Computed values

## low-cristobalite SiO<sub>2</sub>(101) carrying 4.9 single (Q³) SiOH groups per 100 Å², reaction Sn-O-H* + ZnEt2 → Sn-O-ZnEt* + C2H6 (next cycle's ligand exchange; following O-H* + SnCl4 → O-SnCl3* + HCl and then O-SnCl3* + H2O → O-SnCl2(OH)* + HCl and then O-SnCl2(OH)* + H2O → O-SnCl(OH)2* + HCl and then O-SnCl(OH)2* + H2O → O-Sn(OH)3* + HCl; the grafted Sn is bonded to one O and one OH of the surface), slab area 1.63 nm² per cell
transition-state theory on r2SCAN+rVV10 results
remark: this method missed its lab check on barriers; the starting surface has a lower form
decadic logarithm of the rate of passage over the barrier (s⁻¹ per empty site) starting from gas at 1 Torr and 100 °C: 3.8
decadic logarithm of the rate of passage over the barrier (s⁻¹ per empty site) starting from gas at 1 Torr and 200 °C: 3.2
decadic logarithm of the rate of passage over the barrier (s⁻¹ per empty site) starting from gas at 1 Torr and 300 °C: 2.8
decadic logarithm of the rate of passage over the barrier (s⁻¹ per empty site) starting from gas at 1 Torr and 400 °C: 2.6
log10 of the rate constant (s⁻¹) for reaction from the adsorbed state at 100 °C: 5.2
log10 of the rate constant (s⁻¹) for reaction from the adsorbed state at 200 °C: 6.8